RPBE gives a single Co adatom on Cu(111) with Ta in a quarter of its top layer (remark: the same calculation in r2SCAN+rVV10 missed its lab check on metal adatoms; the adatom is metastable, as it's lower once it enters or rearranges the surface; functionals disagree on its spin; the added element's arrangement is assumed) an adsorption energy from the free atom (negative if bound) of -3.291 eV. HSE predicts that a Mn-on-Al substitution in ordered AlSb$_{0.75}$As$_{0.25}$ (P$\bar{4}$3m) (ordered phase of the alloy) (remark: not converged with the cell's size; this method missed its lab check on levels) has an emission width at 300 K (electron capture at charge 0) of 0.22 eV. RPBE on rescaled r2SCAN geometries gives a neutral vacancy on the Ti sublattice in TiTaN$_{2}$ (I4$_{1}$/amd) (Δμ_Ti = 0 relative to the pure element) (remark: not checked against measurements; the real crystal is probably full of vacancies, unlike this ideal one) a formation energy of 1.03 eV. PBEsol on HSE06 geometries gives the Hf–B complex (Hf$_\text{Si}$–B$_\text{Si}$) in alpha-quartz silica (charge 0, spin 1/2, about C1 symmetry, nucleus: Si with 4 O at 1.61 to 1.63 Å, 3.89 Å from the atom with the most spin) a net spin on the atom (in its Voronoi cell) of -0.001 electrons. r2SCAN+rVV10//rev-vdW-DF2 predicts that CH$_{2}$CH(ads) → C$_{2}$H$_{2}$(ads) + H(ads) on the Rh(100) surface (remark: the same calculation in rev-vdW-DF2 missed its lab check) has an activation barrier from the adsorbed reactant of 0.09 eV. r²SCAN predicts that an In atom (bonded to 6 O at 2.10 to 2.42 Å) in amorphous In-Zn-O with In:Zn = 5:1 (melt-quench model no. 3, without defects) (remark: such values missed their lab check, which had only other elements; a learned potential made the glass; the sign means little, as η is near 1) has a quadrupole coupling C_Q of ¹¹⁵In of 107 MHz and a field-gradient asymmetry η of 0.94. r2SCAN ΔSCF on r2SCAN+rVV10 geometries predicts that a C atom (in C5H7CuO2; bonded to O and 2 C, and to W of the surface) of the adsorbed product of the step Cu(acac)2 → Cu(acac)* + acac* on bare W(110) slab (surface coverage 0.88 nm⁻²) (remark: not checked against measurements; the product may have lower forms) has a core-level C 1s binding-energy shift (relative to C bonded to 4 H in gaseous CH4, after adding the adsorbate-free surface's work function) of -1.03 eV, an initial-state part of the C 1s shift (relative to C bonded to 4 H in gaseous CH4, after adding the adsorbate-free surface's work function) of 3.19 eV and a final-state (screening) part of the C 1s shift (relative to C bonded to 4 H in gaseous CH4, after adding the adsorbate-free surface's work function) of -4.22 eV. B3LYP-D4/C-PCM with no outer waters gives the neutral complex [Pd(NO$_{3}$)$_{2}$(H$_{2}$O)$_{2}$] in water (square planar, singlet, ligand bound by 2 O; ligand, in any protonation state: nitrate) a highest harmonic wavenumber of 3741 cm-1. HISS predicts that a Si vacancy with added 4 H near the interface of pseudomorphic Si0.5Ge0.5 on Si(001) (3.4 Å deep in Si, measured from interface 1) (remark: one site in one model; not checked against measurements) has a binding energy (positive if bound) relative to 4 free H atoms (charge 0 before and after) of 12.90 eV, a binding energy (positive if bound) relative to 4 free H atoms (Fermi level at the VBM of Si0.5Ge0.5) of 12.90 eV and a binding energy (positive if bound) relative to 4 free H atoms (Fermi level at the CBM of Si0.5Ge0.5) of 11.94 eV. HSE06 on r2SCAN geometries gives a Zn atom (bonded to 4 O; 3.51 Å from the defect) at an O vacancy (charge 0; the missing O was bonded to 2 In and 1 Ga; nearest metals In at 1.7 Å, In at 1.9 Å, Ga at 2.6 Å, Ga at 3.1 Å and Ga at 3.4 Å) in amorphous In-Ga-Zn oxide (In:Ga:Zn = 3:2:1) (remark: such values missed their lab check; a learned potential made the glass) a quadrupole coupling C_Q of ⁶⁷Zn of 24.6 MHz. r2SCAN+rVV10 predicts that the band of the skeletal bend at Hf bonded to six O (mixed with the skeletal bend at Hf bonded to Cl and six O; antisymmetric Hf-O stretch of OH bonded to two Hf; one mode per cell) at the reacting site after the step O-H* + O-HfCl3* → (O)2HfCl2* + HCl (earlier: HfCl4 binds at O-H and loses Cl as HCl) on amorphous HfO2 with 6.7 OH per nm² (1.2 nm² cell) (remark: not checked against measurements; one small patch, and a learned potential made the glass; the product may have lower forms; less sure, as it couples to atoms that were held) has an infrared intensity (per cell, field normal to the surface) of 1.6 km/mol. r2SCAN+rVV10 predicts that the reaction Si-O + HCl → Si-Cl + H-O of one molecule with one Si-O bond in amorphous HfSiO$_{4}$ network (one site chosen for a low-lying TS, bond length 1.57 Å, attacked Si neighbors: 4 O, leaving O neighbors: 1 Si + 1 Hf, Si–O–Hf angle: 163°) (remark: a learned potential made the glass; other bonds change too; the molecule splits at another bond first; the attacked bond doesn't fully break) has a zero-point correction to the reaction energy (from the free gas and the empty glass) of 0.16 eV. r²SCAN predicts that a dangling bond of O3≡Si• type near the SiO$_{2}$/Si$_{0.75}$Ge$_{0.25}$(110) interface (Si$_{0.75}$Ge$_{0.25}$ strained to Si) (4.3 Å into the amorphous SiO2 from interface 2, total charge 0, reaction: Si-H + HF → Si-F + H2) (remark: one path at one site in one model; the products have a lower arrangement; not checked against measurements) has an energy of the final state relative to the neutral passivated site alone and HF in the gas of -1.21 eV. r2SCAN+rVV10 on rescaled r2SCAN geometries predicts that S migration by the interstitial mechanism in Al (Fm-3m) (remark: not checked against measurements; the barrier differs much at the rougher settings that chose the path) has a migration barrier for diffusion in three dimensions (without zero-point energy) of 0.43 eV and a migration barrier for diffusion in three dimensions (with zero-point energy from r2SCAN) of 0.40 eV. HISS predicts that the O interstitial near the amorphous Al$_{2}$O$_{3}$/bixbyite In$_{2}$O$_{3}$(001) interface (2.7 Å into the amorphous Al2O3 from interface 2, bonded to 1 Al + 1 In + 1 O at charge +2, bonded to 3 Al at charge -2) (remark: one site in one model; the defect moves or rebonds away from this site; not converged with the cell's size; its depth differs with its charge; the same calculation in HSE06 missed its lab check) has an effective correlation energy U (charge -1) of -0.34 eV. r²SCAN gives a Pd-on-Al substitution in ordered In$_{0.25}$Al$_{0.75}$P (P$\bar{4}$3m) (ordered phase of the alloy) a distance from the Pd atom to its nearest neighbour, P (charge -2) of 2.38 Å and a displacement of the Pd atom from the lattice site (charge -2) of 0.01 Å.